DFT results

wurtz-kesterite ZnAg2SiS4, (010)-plane biaxial strain: +3%, cell clamped out of plane by DFT (r2SCAN) -> softest optical mode frequency at q = 0 (negative if unstable) 25.45 cm⁻¹, orientationally averaged electronic relative permittivity εr,∞ 5.680, n_avg (long-wavelength limit, mean over directions) 2.383
InBPSb [Pmm2] by PET-OMAD-S (machine-learned potential) -> softest optical mode frequency at q = 0 (negative if unstable) 17.41 cm⁻¹